Relaxed structures from a DFT study of an adlayer of atomic Zr on Al-terminated D023-ZrAl3(110)

They can include metastable forms and reference structures, such as a clean host or a free molecule. Learned potentials proposed many of the starting structures, and made any amorphous part.

A slab (Al66Zr42), relaxed in rev-vdW-DF2 with the first 48 atoms held:
108
Lattice="12.1265 0 0 -0.2084 12.1247 0 0 0 25" pbc="T T F"
Al 6.063 0 6
Al 0.993 1.01 6
Al 8.05 2.021 6
Al 2.979 3.031 6
Al 10.036 4.042 6
Al 4.966 5.052 6
Al -0.104 6.062 6
Al 6.952 7.073 6
Al 1.882 8.083 6
Al 8.938 9.094 6
Al 3.869 10.104 6
Al 10.925 11.114 6
Al 3.529 0.505 7.417
Zr 10.662 1.439 7.417
Zr 5.437 2.602 7.417
Al 0.444 3.537 7.417
Al 7.502 4.546 7.417
Zr 2.508 5.481 7.417
Zr 9.41 6.644 7.417
Al 4.416 7.579 7.417
Al 11.474 8.588 7.417
Zr 6.481 9.523 7.417
Zr 1.256 10.685 7.417
Al 8.389 11.62 7.417
Al 6.063 0 8.834
Al 0.993 1.01 8.834
Al 8.05 2.021 8.834
Al 2.979 3.031 8.834
Al 10.036 4.042 8.834
Al 4.966 5.052 8.834
Al -0.104 6.062 8.834
Al 6.952 7.073 8.834
Al 1.882 8.083 8.834
Al 8.938 9.094 8.834
Al 3.869 10.104 8.834
Al 10.925 11.114 8.834
Zr 3.451 0.581 10.25
Al 10.584 1.516 10.25
Al 5.515 2.525 10.25
Zr 0.522 3.46 10.25
Zr 7.423 4.623 10.25
Al 2.43 5.558 10.25
Al 9.488 6.567 10.25
Zr 4.495 7.502 10.25
Zr 11.396 8.665 10.25
Al 6.403 9.599 10.25
Al 1.334 10.608 10.25
Zr 8.467 11.543 10.25
Al 6.066 0.002 11.663
Al 0.994 1.017 11.707
Al 8.05 2.02 11.67
Al 2.975 3.028 11.706
Al 10.037 4.037 11.654
Al 4.969 5.058 11.703
Al -0.105 6.061 11.655
Al 6.947 7.07 11.709
Al 1.886 8.085 11.656
Al 8.941 9.096 11.705
Al 3.874 10.11 11.658
Al 10.921 11.11 11.703
Al 3.535 0.501 13.085
Zr 10.652 1.432 13.072
Zr 5.436 2.603 13.072
Al 0.434 3.538 13.085
Al 7.513 4.532 13.072
Zr 2.502 5.489 13.052
Zr 9.414 6.636 13.061
Al 4.404 7.592 13.086
Al 11.487 8.575 13.082
Zr 6.477 9.522 13.073
Zr 1.261 10.685 13.05
Al 8.371 11.626 13.082
Al 6.082 0.016 14.531
Al 10.037 4.003 14.5
Al -0.08 6.06 14.495
Al 1.897 8.085 14.522
Al 3.866 10.136 14.51
Al 8.028 2.02 14.557
Al 4.946 5.061 14.643
Al 0.964 0.997 14.678
Al 2.982 3.072 14.665
Al 7.004 7.117 14.703
Al 8.909 9.054 14.679
Al 10.965 11.117 14.658
Zr 3.557 0.558 15.926
Zr 0.42 3.539 15.927
Zr 7.493 4.583 15.898
Zr 4.467 7.622 15.929
Zr 11.451 8.58 15.923
Zr 8.454 11.583 15.918
Zr 1.37 10.586 16.149
Zr 5.48 2.57 16.237
Zr 2.428 5.587 16.172
Zr 9.615 6.462 16.182
Zr 6.304 9.671 16.231
Zr 10.529 1.465 16.252
Zr 0.937 1.089 17.723
Zr 2.915 2.995 17.743
Zr 10.088 3.933 17.689
Zr 4.964 5.234 17.702
Zr 2.008 8.041 17.694
Zr 8.828 9.189 17.744
Zr 6.064 12.066 17.707
Zr 7.875 2.269 17.809
Zr -0.099 6.149 17.755
Zr 7.173 6.887 17.814
Zr 3.719 10.353 17.765
Zr 11.054 10.876 17.777

A slab (Al66Zr42), relaxed in rev-vdW-DF2 with the first 48 atoms held:
108
Lattice="12.1265 0 0 -0.2084 12.1247 0 0 0 25" pbc="T T F"
Al 6.063 0 6
Al 0.993 1.01 6
Al 8.05 2.021 6
Al 2.979 3.031 6
Al 10.036 4.042 6
Al 4.966 5.052 6
Al -0.104 6.062 6
Al 6.952 7.073 6
Al 1.882 8.083 6
Al 8.938 9.094 6
Al 3.869 10.104 6
Al 10.925 11.114 6
Al 3.529 0.505 7.417
Zr 10.662 1.439 7.417
Zr 5.437 2.602 7.417
Al 0.444 3.537 7.417
Al 7.502 4.546 7.417
Zr 2.508 5.481 7.417
Zr 9.41 6.644 7.417
Al 4.416 7.579 7.417
Al 11.474 8.588 7.417
Zr 6.481 9.523 7.417
Zr 1.256 10.685 7.417
Al 8.389 11.62 7.417
Al 6.063 0 8.834
Al 0.993 1.01 8.834
Al 8.05 2.021 8.834
Al 2.979 3.031 8.834
Al 10.036 4.042 8.834
Al 4.966 5.052 8.834
Al -0.104 6.062 8.834
Al 6.952 7.073 8.834
Al 1.882 8.083 8.834
Al 8.938 9.094 8.834
Al 3.869 10.104 8.834
Al 10.925 11.114 8.834
Zr 3.451 0.581 10.25
Al 10.584 1.516 10.25
Al 5.515 2.525 10.25
Zr 0.522 3.46 10.25
Zr 7.423 4.623 10.25
Al 2.43 5.558 10.25
Al 9.488 6.567 10.25
Zr 4.495 7.502 10.25
Zr 11.396 8.665 10.25
Al 6.403 9.599 10.25
Al 1.334 10.608 10.25
Zr 8.467 11.543 10.25
Al 6.065 0.001 11.654
Al 0.998 1.015 11.703
Al 8.055 2.02 11.654
Al 2.977 3.029 11.706
Al 10.037 4.041 11.671
Al 4.969 5.057 11.709
Al 12.02 6.06 11.662
Al 6.947 7.069 11.702
Al 1.877 8.078 11.658
Al 8.943 9.098 11.706
Al 3.867 10.101 11.656
Al 10.918 11.113 11.707
Zr 1.257 10.681 13.05
Al 3.543 0.492 13.082
Zr 10.671 1.45 13.073
Zr 5.446 2.598 13.061
Al 0.439 3.556 13.082
Al 7.517 4.534 13.072
Zr 2.509 5.486 13.073
Zr 9.409 6.645 13.072
Al 4.403 7.591 13.085
Al 11.479 8.582 13.084
Zr 6.474 9.529 13.052
Al 8.389 11.63 13.085
Al 8.092 2.021 14.501
Al 12.007 6.044 14.529
Al 1.853 8.088 14.508
Al 3.869 10.09 14.522
Al 5.861 12.101 14.494
Al 10.037 4.062 14.559
Al 6.943 7.094 14.643
Al 0.994 0.973 14.656
Al 3.02 3.065 14.68
Al 4.923 5 14.701
Al 8.899 9.091 14.664
Al 10.94 11.144 14.679
Zr 3.541 0.532 15.923
Zr 0.484 3.477 15.917
Zr 7.462 4.558 15.897
Zr 4.377 7.527 15.928
Zr 11.424 8.559 15.925
Zr 8.39 11.646 15.927
Zr 1.357 10.58 16.148
Zr 5.629 2.398 16.183
Zr 2.354 5.662 16.231
Zr 9.442 6.601 16.239
Zr 6.376 9.601 16.172
Zr 10.644 1.566 16.255
Zr 8.162 1.975 17.683
Zr 2.881 3.149 17.744
Zr -0.045 5.863 17.701
Zr 6.77 7.072 17.705
Zr 8.976 9.158 17.738
Zr 3.916 9.979 17.692
Zr 10.851 11.168 17.727
Zr 1.239 0.892 17.775
Zr 9.785 4.211 17.81
Zr 5.155 4.833 17.814
Zr 1.631 8.236 17.767
Zr 5.772 12.116 17.756
